Calculated properties

We ran r2SCAN on the Sn$_\text{Ga}$ defect (next to 12 Ga) in HfGa$_{7}$ in No. 225 (1 out of 28) and found that its density of states within about 0.4 eV of the Fermi energy is 0.453 states/eV per atom. When BaPtPd$_{2}$ in No. 12 is calculated with r2SCAN, the density of states within about 0.4 eV of the Fermi energy is 0.571 states/eV per atom. We ran MS0 on the neutral Y$_\text{i}$ defect in LaYSc$_{6}$ in No. 187 (24-atom supercell) and found that its density of states within about 0.4 eV of the Fermi energy is 1.340 states/eV per atom. We ran PBEsol on the Ag$_\text{Zn}$ defect in Ba$_{2}$Zn in No. 139 (1 out of 9) and found that its density of states within about 0.4 eV of the Fermi energy is 0.980 states/eV per atom. We ran HSE06 on the neutral Mg$_\text{Ga}$ defect in Mg$_{2}$Co$_{3}$Ga in No. 166 (24-atom supercell) and found that its density of states within about 0.4 eV of the Fermi energy is 0.257 states/eV per atom, its spin polarization ratio near the Fermi energy is 15.91 %, its net spin magnetization integrated over the cell is 22.24 μB and its highest spin moment of any atom is 1.962 μB. We ran r2SCAN on Ti$_{4}$VAl$_{2}$C$_{3}$ in No. 160 and found that its density of states within about 0.4 eV of the Fermi energy is 0.390 states/eV per atom. We ran r2SCAN on the Cd$_\text{Sn}$ defect (6-fold site) in Co$_{3}$Sn$_{2}$ in No. 12 (1 out of 12) and found that its density of states within about 0.4 eV of the Fermi energy is 0.568 states/eV per atom, its spin polarization ratio near the Fermi energy is -32.71 %, its net spin magnetization integrated over the cell is 27.25 μB and its highest spin moment of any atom is 1.613 μB. When the neutral Va$_\text{Pb}$ defect in PbRu$_{2}$ZrO$_{6}$ in No. 146 (40-atom supercell) is calculated with PBEsol, the density of states within about 0.4 eV of the Fermi energy is 0.655 states/eV per atom, the spin polarization ratio near the Fermi energy is -12.81 %, the net spin magnetization integrated over the cell is 4.621 μB and the highest spin moment of any atom is 0.557 μB.